Simulation summary

Formula	Case	Theory	B–O (ligand alcohol) bond distance [Å]	min. B–O bond length (ligand carboxyl O) [Å]	d_max(B–O_carboxyl) [Å]	B–O(hydroxide) bond distance [Å]
[B(C6H5O7)(OH)]⁻(aq)	tetrahedral, singlet, ligand bound by 1 alcohol O and 2 carboxyl O, protonated at carboxyl O; ligand, in any protonation state: citrate	B3LYP-D4/C-PCM with no outer waters	1.470	1.503	1.543	1.400